Simulation summary

wurtzite GaN (P6_3mc), Si-on-N substitution (Si_N), net spin 0 μB at charge +5 and 1 μB at charge +4 by HSE06 (remark: it has rearranged away from the named sites; one charge is never the lowest (negative U); the same atoms are lower as another defect; an unsure charge correction) → (5+/4+) level relative to the valence band maximum 0.75 eV, (5+/4+) level's depth below the conduction band minimum 2.46 eV
Cu_Hf in free-standing monolayer 1T-HfS2 by rev-vdW-DF2 (remark: such values missed their lab check) → (-/2-) level relative to the valence band maximum 1.15 eV, (-/2-) level's depth below the conduction band minimum 0.07 eV, charge-state transition energy E(-1/-2) on the absolute vacuum scale -5.37 eV
monoclinic ZrO2 (P2_1/c), Re-on-Zr substitution (Re_Zr), net spin 1 μB at charge +2 and 2 μB at charge +1 by HSE06 → (2+/+) level relative to the valence band maximum 2.01 eV, (2+/+) level's depth below the conduction band minimum 3.28 eV
w-AlN, Fe-on-Al substitution (Fe_Al) by HSE06 (remark: less sure for a partly filled d or f shell; the host's gap may be too narrow; this method missed its lab check) → (+/0) level relative to the valence band maximum 0.42 eV, donor ionization energy (+/0) 5.18 eV, acceptor ionization energy (0/-) 3.34 eV, (0/-) level's depth below the conduction band minimum 2.26 eV; vs experiment: AlN (P63mc): defect level above the valence band = 3 eV (polycrystal, for Fe, acceptor, (-/0) transition, photoluminescence excitation spectroscopy)
Cu2O (Pn-3m), P on Cu's site by r2SCAN with HSE06 band edges (remark: spin-orbit coupling matters here, and is left out) → (2+/+) level relative to the valence band maximum 0.36 eV, (2+/+) level's depth below the conduction band minimum 1.67 eV
α-quartz SiO2 (P3221), vacancy of Si, net spin 0 μB at charge 0 and 1 μB at charge -1, in a metastable form at charge -1 by r²SCAN (remark: one charge is never the lowest (negative U); this method missed its lab check) → acceptor ionization energy (0/-) 3.42 eV, (0/-) level's depth below the conduction band minimum 3.19 eV
zircon-type HfSiO4, Sn-on-Si substitution (Sn_Si) by DD-RSH-CAM → (0/2-) level relative to the valence band maximum 6.71 eV, (0/2-) level's depth below the conduction band minimum 2.15 eV
ordered Hf0.5Zr0.5O2 (Cmmm), B-on-O substitution (B_O), on the 4j site with 2 Hf + 1 Zr neighbours at a mean 2.10 Å by DD-RSH-CAM → (3+/3-) level relative to the valence band maximum 5.00 eV, (3+/3-) level's depth below the conduction band minimum 1.45 eV
substitutional N at the O site in a-InGaZnO with In:Ga:Zn = 2:2:1, at an O site originally bonded to Ga at 1.86 Å, In at 2.09 Å, In at 2.23 Å by HSE06 (remark: a learned potential made the glass; not checked against measurements, and a related check on crystals missed; one site in one model; includes a lasting rearrangement of the glass) → (+/-) level relative to the valence band maximum 1.80 eV
N on O's site in amorphous InGaZnO4 of low density (5.24 g/cm³), at an O site originally bonded to Ga at 1.87 Å, In at 2.11 Å, In at 2.15 Å by r²SCAN (remark: a learned potential made the glass; not checked against measurements, and a related check on crystals missed; one site in one model) → (+/-) level relative to the valence band maximum 0.45 eV
polar orthorhombic HfO2 (Pca2_1), Ag in an interstitial position (Ag_i) by r2SCAN with HSE06 band edges (remark: a lower state may be missing; less sure for a partly filled d or f shell; the carriers may be the host's own; the host's gap may be too narrow) → (3+/2+) level relative to the valence band maximum 0.88 eV, (3+/2+) level's depth below the conduction band minimum 5.20 eV, (2+/+) level relative to the valence band maximum 1.39 eV, (2+/+) level's depth below the conduction band minimum 4.70 eV, (+/-) level relative to the valence band maximum 4.34 eV, (+/-) level's depth below the conduction band minimum 1.74 eV
α-Al2O3 (R-3c), N–vacancy complex (N_O–Va_Al), in its lowest form at each charge by r²SCAN (remark: its two charges lie on unlike sites or axes; not checked against measurements) → (-/3-) level relative to the valence band maximum 2.12 eV, dε(-1/-3)/dP, referenced to the VBM 15 meV/GPa, d[EC − ε(-1/-3)]/dP 35 meV/GPa